Computed values

LiAuAl2S4 [I-4] | HSE | calculated band gap: 3.09 eV
Be4S3O [P-43m] | LDA | calculated band gap: 2.31 eV
Cs2SnHgBr6 [R-3] | HSE | calculated band gap: 0.68 eV
Ba2SrCaAg [P4/mmm] | r2SCAN+SOC | calculated band gap: 0.00 eV
Ga2AsSb [Pmm2], keeping the Al2AsSb lattice | M06-SX | calculated band gap: 0.54 eV; vs experimental value: unstrained GaAs0.5Sb0.5 (alloy, F-43m): band gap = 0.81 eV
SrCa2O3 [P-3m1], pressure: 3 GPa | DSH | calculated band gap: 6.67 eV
ZnHg7SSe7 [P3m1] | GGA-PBEsol | calculated band gap: 0.00 eV
Sr2TeI2 [P-3m1], +2% (0001) biaxial strain, out-of-plane dimension fixed | HSE06+D3 | calculated band gap: 3.68 eV